DFT results

Formula & System & Method & Remark & Result \\
\hline
Si dangling bond back-bonded to three C atoms near the SiO$_2$/4H-SiC(1$\bar{1}$00) interface & 0.2 Å into the 4H-SiC from interface 1, total charge 0, reaction: Si• + H2 → Si-H + H & r²SCAN & one path at one site in one model; the same calculation in HSE06 missed its lab check & initial-state energy relative to the isolated neutral dangling bond and gas-phase H$_2$ -0.02 eV; ΔE of reaction, isolated reactants to isolated products 0.78 eV \\
Si•(O₂Si) dangling bond near the Si(001)/SiO$_2$ boundary in interface model 2 & 0.9 Å into the amorphous SiO2 from interface 1, total charge 0, reaction: Si• + H2 → Si-H + H & LC-ωPBE & one path at one site in one model; an end point may not be fully relaxed; the same calculation in HSE06 missed its lab check & initial-state energy relative to the isolated neutral dangling bond and gas-phase H$_2$ 0.02 eV; transition-state energy relative to the isolated neutral dangling bond and gas-phase H$_2$ 0.82 eV; energy change from the isolated neutral dangling bond and gaseous H$_2$ to the final state 0.70 eV; ΔE of reaction, isolated reactants to isolated products 0.68 eV \\